DFT results

crystal, case, method, calculated energy gap [eV], experiment
B1 AlN, -2.4% (001) biaxial strain, HISS, 6.85, "unstrained AlN (hexagonal): band gap = 6.2 eV (300 K, direct)"